dissociation of AlCl₃* into AlCl₂* and Cl* on the Al-terminated Al₃Ti(110) surface precovered with 17.1 Al atoms/nm², 1.4 nm² cell | optB88-vdW//rev-vdW-DF2 (remark: the same calculation in rev-vdW-DF2 missed its lab check on clean surfaces' barriers) | energy of the transition state relative to the gas-phase reactant: -1.13 eV | energy of the transition state less that on the clean surface, both relative to the gas: 0.67 eV
hafnium carbide (No. 225), interstitial Rh diffusion | RPBE on r2SCAN geometries (remark: not checked against measurements) | migration barrier (in all three dimensions): 1.54 eV | solution energy at the highest saddle (against bulk Rh): 8.58 eV | energy of the true interstitial above the lowest form, where it takes a host atom's site: 1.02 eV | migration barrier as a true interstitial, never resting on a host atom's site: 0.53 eV
bare tetragonal SrTiO3(001), TiO2-ended, ordered monolayer of the carboxylic acid C9H18O2 (R-COOH → RCOO* + H*, R = octyl, H* on a surface anion) | rev-vdW-DF2 (remark: this kind of calculation missed its lab check) | packing density with the lowest energy per molecule (out of 3.3 and 4.95): 3.30 molecules/nm²
HfF₄(1̄11) facet, reaction Hf(OCH3)3* + F* → Hf vacancy + HfF(OCH3)3(g) at a top Hf atom (originally bonded to 6 F), 1.78 nm² cell | RPBE//r2SCAN+rVV10 (remark: not checked against measurements) | desorption energy of the etch product: 1.30 eV